{"compound": "HfZrO4", "space_group": "Pc, no. 7", "system": "oxygen–zirconium divacancy, 2Hf+2Zr-coordinated O site (mean 2.19 Å), net spin polarization 0 μB in the +2 charge state and 1 μB in the +1 charge state, +1 state taken in its metastable configuration", "method": "HISS", "remark": "a lower electronic state was found; from an extrapolated curve; such values missed their lab check", "relaxation energy (charge +1, from the geometry of charge +2) [eV]": 5.05}
{"compound": "planar-constrained hexagonal h-Zn0.67Mg0.33O with 4.17% of the cations replaced by Ca", "system": "zero stress, one Zn30Mg16Ca2O48 special quasirandom structure (SQS)", "method": "r2SCAN", "remark": "not checked against measurements", "energy relative to the wurtzite phase [meV per formula unit]": 48.3}